Computed values

* CoPdPtAu in P4mm: r2SCAN N(EF) 0.54 per eV per atom
* Co4Ga3Zr in R-3m, no. 166: r2SCAN N(EF) 0.27 per eV per atom
* AgFePd2 in P4/mmm, no. 123: r2SCAN N(EF) 0.38 per eV per atom
* BiLiYb in P63mc, no. 186: r2SCAN+rVV10 N(EF) 0.23 per eV per atom
* Heusler MnNi2Si: r2SCAN N(EF) 0.50 per eV per atom
* AuGaZr4 in P4/mcc, no. 124: r2SCAN N(EF) 1.12 per eV per atom
* MoNbTi2 in C2/m, no. 12: r2SCAN N(EF) 1.26 per eV per atom
* Au2BaLa in P21/m, no. 11: r2SCAN N(EF) 0.89 per eV per atom
* PdSnY in P-62m, no. 189: r2SCAN N(EF) 0.33 per eV per atom
* O12PaRb2Te3 in R-3m, no. 166: r2SCAN N(EF) 0.081 per eV per atom
* CaPtZn in P-62m, no. 189: r2SCAN N(EF) 0.28 per eV per atom
* NNiPtSr2 in P4/mmm, no. 123: r2SCAN N(EF) 0.33 per eV per atom